First-principles data

compound & symmetry & system & functional & remark & result & measured \\
\hline
MoAsP & #8 & - & optB88-vdW & doubtful: it includes the strain energy of another functional's geometry & E_form -0.30 eV atom⁻¹ & - \\
(110) calcium acetylide-I surface & - & 10.8 Å film & HSE06@PBE & - & ionization energy 5.82 eV & - \\
(100) BaLaGaO4 surface & #107 & 6.0 Å film & GGA-PBE & - & calculated minimum direct energy gap 1.456 eV & - \\
Fe2PtNi9 & #123 & - & EAM (force field) & - & shear modulus (VRH average) 70.74 GPa; modulus of elasticity (Hill average) 187.2 GPa; second-order elastic constant C11 228.1 GPa; second-order elastic constant C12 150.4 GPa; second-order elastic constant C13 154.3 GPa; second-order elastic constant C33 211.7 GPa & - \\
(110) Ni2GeSi surface & #25 & 9.0 Å film & DFT-LDA & - & density of states within about 0.2 eV of the Fermi energy 0.290 states/eV per atom & - \\
silicon dioxide & #5 & silicon-site silver (site 2 of 4), 25% Ag & B3LYP & - & calculated widest DOS gap near the Fermi level EF 3.502 eV; calculated occupied-unoccupied gap 1.584 eV; net spin magnetization integrated over the cell 1 μB; maximum local spin moment 0.394 μB & undoped SiO2 (phase not stated): band gap 9.0 eV (300 K) \\
B2NP & R3m & (11-20) surface, 5.8 Å film & PET-OMAD-S (machine-learned potential) & - & γ_surf 0.38 J/m² & - \\
4H-ZnS & P63mc & (10-10) surface, 6.7 Å film & PBEsol+D3 & - & EA 3.96 eV & ZnS (phase not stated): electron affinity 3.9 eV (300 K) \\